Calculations on LuNiGa2S5 (space group Pc) with r2SCAN+rVV10 yield a computed band gap of 0.0 eV.
With diffusion Monte Carlo on cohesion (with LDA's fixed nodes), we obtain for Be2SbO3F (space group R3) a cohesive energy by diffusion Monte Carlo of 5.16 eV per atom.
With DFT-r2SCAN, we obtain for Ta4B3 (space group I-43d) a net moment of 0.0 μB per atom.
With DFT-r2SCAN, we obtain for beta-NaFeO2-type cadmium germanium nitride an energy of formation of -0.1 eV per atom.
With r2SCAN+rVV10, we obtain for CsCuPo3Se (space group P2_12_12_1) a computed least direct gap of 0.62 eV.
With DFT-r2SCAN, we obtain for gadolinium oxide (Gd2O3) (space group R-3c) a net moment of 0.0 μB per atom.
Calculations on CuSi2N3 (space group Cmc2_1) with G₀W₀@r2SCAN yield a least direct gap by G0W0 from r2SCAN of 3.17 eV and an excess of the least direct gap over the band gap by G0W0 from r2SCAN of 0.20 eV.
Calculations on NiSi2O5 (space group C2/c) with r2SCAN+U yield an energy of formation of -2.6 eV per atom.